DFT results

Task: estimate the DFT (r2SCAN) result for AgCu<sub>6</sub> (R-3, No. 148).
Answer: a 6.850 angstrom, unit cell dimension c 6.364 angstrom, mass density 9.422 g/cc, mean nearest-neighbor separation 2.527 angstrom and shortest interatomic distance 2.513 angstrom

Task: estimate the DFT-PBEsol result for Mg<sub>2</sub>HgZn<sub>3</sub>Te<sub>6</sub> (P3m1, No. 156).
Answer: a 4.422 angstrom and unit cell dimension c 21.79 angstrom

Q: What does DFT (r2SCAN) give for Bi replacing Ti (site 6 of 7) in HfTi<sub>7</sub>C<sub>4</sub>N<sub>4</sub> (R3m, No. 160) (Bi doping level: 4.76%)?
A: The a is 3.087 angstrom, the unit cell dimension c is 60.52 angstrom, the average distance from the dopant site to its 6 nearest neighbors is 2.321 angstrom and the volumetric strain based on volume per atom is 2.973 %.

Q: What does DFT (r2SCAN) give for Y replacing Ti in cubic Laves phase TiCo<sub>2</sub> (site fraction 1/8)?
A: The a is 6.644 angstrom, the average distance from the dopant site to its 16 nearest neighbors is 2.876 angstrom and the volumetric strain based on volume per atom is 3.047 %.